First-principles data

According to ωB97M-V//ωB97X-D3(BJ), the dipolar dissociation (DD) channel e⁻ + WO<sub>2</sub>F → F⁻ + [WO<sub>2</sub>]⁺ + e⁻ (gas phase) (remark: not checked against measurements) has a thermochemical threshold energy at 0 K of 11.74 eV. At the DFT-LDA level, a parallel H-MoTe<sub>2</sub> homobilayer along the lateral displacement pathway from AbA BcB to AbA CaC (registry given bottom first, anions in caps) (remark: the same calculation in r2SCAN+rVV10 missed its lab check) shows a width of a shear domain wall (Frenkel-Kontorova model) of 3.06 nm. According to HSE06 on r2SCAN+rVV10 geometries, polar orthorhombic (Pca21) ZrO2 with Mg on 3.12% of the cation sites and compensating vacancies on 1.56% of the O sites (clamped to the polar phase's (001) plane at 0% biaxial strain, in its own lowest orientation, one quasi-random Zr31MgO63 cell) (remark: not checked against measurements) has an energy relative to the polar Pca21 film of 0.0 meV per formula unit. According to harmonic transition-state theory on optB88-vdW//rev-vdW-DF2, Ni(TMEDA)Cl₂* conversion to Ni(TMEDA)Cl* by reaction with AlCl₂* (by-product AlCl₃*) on the Al/Ni-terminated NiAl(110) slab (tmeda: tetramethylethylenediamine) (remark: the same calculation in rev-vdW-DF2 missed its lab check on barriers; the saddle is only one stage's, and another may be higher; a lower minimum lies just before the saddle; DFT didn't follow the whole path) has a log10 of the forward rate constant in s⁻¹ (200 °C, per site at unit coverages) of 9.6, a log10 of the forward rate constant in s⁻¹ (300 °C, per site at unit coverages) of 10.0 and a log10 of the forward rate constant in s⁻¹ (400 °C, per site at unit coverages) of 10.4. According to transition-state theory on optB88-vdW//r2SCAN+rVV10, the reaction Ru(tmm)(CO)3 → Ru(tmm)(CO)2* + CO* (Ru(tmm)(CO)3 = tricarbonyl(trimethylenemethane)ruthenium) at a full inhibitor layer of bis(dimethylamino)dimethylsilane (bound by SiMe2(NMe2)2 → SiC6H17N2* + ½ H2; 0.7 per nm²) on bare Co(0001) (1.47 nm² cell, gas at 10 Pa) (remark: not checked against measurements; from a constrained structure, not a true saddle; the product can fall back, so it assumes a further step that takes 1 s; with estimated vibrations) has a log10 of the net rate per site in s⁻¹, ignoring competing reactions (150 °C) of 4.0, a log10 of the net rate per site in s⁻¹, ignoring competing reactions (250 °C) of 3.3 and a log10 of the net rate per site in s⁻¹, ignoring competing reactions (350 °C) of 2.6. According to HSE, F in an interstitial position in c-indium sesquioxide (charge 0, spin 1/2, about C1 symmetry, nucleus: O with 4 In at 2.14 to 2.23 Å, 2.67 Å from the atom with the most spin) has a net p spin on the atom (in its PAW sphere) of 0.055 electrons. At the r2SCAN-D4//ωB97X-D3(BJ) level, dissociative electron attachment to gas-phase SnO(OH) forming OH⁻ and SnO (remark: not checked against measurements) shows a thermochemical threshold energy at 0 K of 0.38 eV. According to transition-state theory on r2SCAN+rVV10 (no better than guessing on published processes), the initial uptake of (benzene)(1,3-cyclohexadiene)ruthenium after the inhibitor acetic acid (100 Pa; a full layer wherever it stays) on TiN(100) (bare) vs. a-Si<sub>3</sub>N<sub>4</sub> (NH<sub>2</sub>: 4.3 nm⁻², NH: 4.3 nm⁻²) (precursor gas at 10 Pa) (remark: this method missed its lab check on sticking probabilities; first steps on ideal surfaces, not a film's selectivity; one patch of a glass that a learned potential made; the limits are for a further step that takes 1 s or no time; the slab has a lower form; this approach missed its lab check on selectivity; uptake on Si3N4 may be too low; uptake on TiN(100) is rough) has a lower limit of log10 of the uptake rate on TiN(100) over that on Si3N4 (150 °C) of -31.5, a lower limit of log10 of the uptake rate on TiN(100) over that on Si3N4 (250 °C) of -25.6, a lower limit of log10 of the uptake rate on TiN(100) over that on Si3N4 (350 °C) of -21.5, a upper limit of log10 of the uptake rate on TiN(100) over that on Si3N4 (150 °C) of -21.0, a upper limit of log10 of the uptake rate on TiN(100) over that on Si3N4 (250 °C) of -14.2 and a upper limit of log10 of the uptake rate on TiN(100) over that on Si3N4 (350 °C) of -9.9.